Simulation summary

Crystal, Symmetry, Theory, Result
Br5K2MgNa, "Cmc21, #36", HSE06, computed direct band gap 5.12 eV; computed band gap with SOC 4.96 eV; computed SOC-corrected minimum direct gap 4.96 eV
IrNa3O8Y3, "R-3m, #166", r2SCAN, computed direct band gap 0.38 eV
C14H20CoCuN4O12, "P-1, #2", r2SCAN+rVV10, computed direct band gap 1.24 eV
magnetoplumbite-type Ga12O19Pb, -, HSE06, computed direct band gap 4.19 eV; computed band gap with SOC 4.01 eV; computed SOC-corrected minimum direct gap 4.19 eV